Simulation summary

compound  system  method  remark  result
H/Si(001)-(2×1), H-covered everywhere but the reaction site  reaction AsH2* + H* → AsH* + H2(g) (elimination from an adsorbed fragment; the group's H leaves with the other site's H) at neighbouring atoms of two dimers in one row (Ge-AsH2 and Ge-H), A = 2.36 nm² per surface cell  r2SCAN+rVV10  -  ZPE(separated products) − ZPE(initial state) -0.13 eV
silicon (100) surface in the 2×1 reconstruction with one chlorine atom at each end of every dimer  etch step (*Si)2(*SiCl)Si• + ClF3(g) → (*Si)2(*SiCl)SiF + ClF2(g) (the dangling bond taking F from ClF3), simulation cell of 1.18 nm²  r2SCAN+rVV10  a structure isn't fully relaxed; other bonds change too  zero-point energy correction to the reaction energy from separated reactants to separated products -0.02 eV